Zn2SeTe in R3m by CHGNet 0.3.0 (machine-learned potential) => average volume per atom 26.6 Å³/atom
Pd3PtGe2Si2 in Pm by MACE-MPA-0 (machine-learned potential) => formation energy -0.52 eV per atom
HfGe4SiN8 in R3m by DFT-PBEsol => lowest ω_opt(Γ) (< 0 if imaginary) 144.1 1/cm, average high-frequency dielectric constant 7.299, mean long-wavelength refractive index 2.702
InAlO3 in R3c by MS2 => calculated minimum vertical band gap 2.700 eV
hafnium zirconate (HfZrO4) in P21/m, +2.4% biaxial strain in the (010) plane, other dimensions held by DFT-PBE => mean nearest-neighbor separation 2.074 Å, shortest Hf nearest-neighbour distance 2.071 Å, longest Hf bond length in the first coordination shell 2.095 Å
intermetallic LiCaCuAl in F-43m, on the lattice of LiCaAgAl by DFT-PBEsol => mean nearest-neighbor separation 2.923 Å, avg. NN distance at the Cu site (8 neighbors) 2.923 Å
platinum palladium silicide PtPdSi2 in P21 by SCAN (remark: doubtful: it includes the strain energy of another functional's geometry) => formation energy -0.72 eV per atom
lead titanium tin oxide PbTi2SnO6 in P4/mmm, at 4.5 GPa by DFT-PBEsol => relative volume change -2.204 %
VMoN2 in P-3m1 by revPBE (remark: without LO-TO splitting) => highest Γ-point phonon frequency 605 1/cm
TaRu in P4/mmm, started as Cmmm by rev-vdW-DF2 (remark: doubtful: it includes the strain energy of another functional's geometry) => relative energy E_rel (reference: P4/mmm structure) 1.00 meV atom⁻¹
hafnium tantalum silicide HfTa3Si4 in Pmma, at 1.5 GPa by DFT (LDA) => average volume per atom 15.5 Å³/atom
Mo2SSeTe2 in P3m1, +1.5% biaxial strain in the (0001) plane by PBE+D3(BJ) => E_strain 5.452 meV atom⁻¹, mean in-plane stress σ_∥ (positive = tensile) 2.877 GPa
indium gallium aluminum oxide In2GaAlO6 in P-6m2, +1.6% uniaxial strain along [0001], other dimensions held by DFT-PBE => lowest ω_opt(Γ) (< 0 if imaginary) 83.19 1/cm, average high-frequency dielectric constant 4.358, mean long-wavelength refractive index 2.087
FeCo7 in P4/mmm, -1.5% uniaxial strain along [100] by DFT-PBEsol => lattice parameter c 7.011 Å, calculated density 9.288 g cm⁻³, mean nearest-neighbor separation 2.434 Å, shortest Fe nearest-neighbour distance 2.444 Å, longest Fe bond length in the first coordination shell 2.493 Å, mean lateral strain ε_lat 0.597 %
gallium aluminum nitride Ga3AlN4 in Amm2, -1% uniaxial strain along [010] by DFT-PBEsol => lowest ω_opt(Γ) (< 0 if imaginary) 133.8 1/cm, average high-frequency dielectric constant 5.507, mean long-wavelength refractive index 2.347
Al2AsN in Cm, +1% biaxial strain in the (010) plane by DFT-r2SCAN => density of electronic states g(E) within roughly 0.2 eV on either side of the Fermi level 0.027 states/eV per atom, E_strain 2.022 meV atom⁻¹, mean in-plane stress σ_∥ (positive = tensile) 2.088 GPa